According to LDA (VWN), beta-LiAl in Fd-3m (+2% biaxial strain parallel to (111), zero out-of-plane strain) has a density of states within about 0.2 eV of the Fermi level of 0.182 states/eV per atom and a mean Fermi velocity of 5.615 10⁵ m/s.
At the GGA-PBE level, CoNiSi4 in R-3m (+1% biaxial strain in the (10-10) plane) shows a density of states within about 0.2 eV of the Fermi level of 0.183 states/eV per atom.